| crystal | symmetry | theory | computed VBM–CBM gap [eV] |
|---|---|---|---|
| Al₃Bi₂GaPSb | Cm, monoclinic | PBEsol | 0.3 |